First-principles data

hydroxylated monoclinic ZrO₂(1̄11) facet bearing 4.5 bridging OH groups per square nanometer, reaction O-H* + Ru(EtCp)(dmpd) → O-Ru(dmpd)* + EtCpH (Ru(EtCp)(dmpd) = (2,4-dimethylpentadienyl)(ethylcyclopentadienyl)ruthenium), supercell area 1.33 nm², p_gas = 10 Pa / transition-state theory on r2SCAN+rVV10 (remark: this method missed its lab check on sticking probabilities; crowded by its periodic images) / common logarithm of the net per-site reaction rate in s⁻¹ at 150 °C, competition from other reactions ignored: -15.0 / common logarithm of the net per-site reaction rate in s⁻¹ at 250 °C, competition from other reactions ignored: -11.2 / common logarithm of the net per-site reaction rate in s⁻¹ at 350 °C, competition from other reactions ignored: -8.6 / common logarithm of the net per-site reaction rate in s⁻¹ at 450 °C, competition from other reactions ignored: -6.8
bare TiN(100), reaction MoO2Br2 → MoO2Br* + Br* at a full inhibitor layer of butanethiol (bound by BuSH → C4H9S* + ½ H2; 5.6 per nm²), 1.78 nm² cell, gas at 10 Pa / transition-state theory on optB88-vdW//r2SCAN+rVV10 (remark: not checked against measurements; from a constrained structure, not a true saddle; other bonds change too; the inhibitors move aside, over an unknown barrier; the reference layer relaxed to a lower form; the top is only an upper limit; the top may be a constrained point on the way into the layer; with estimated vibrations) / log10 k_fwd (k_fwd in s⁻¹, adsorbed reactant) at 400 °C: 1.6 / log10 k_r (reverse reaction, k_r in s⁻¹) at 400 °C: -1.7 / lg of the reactive collision probability at the surface at 400 °C: -12.9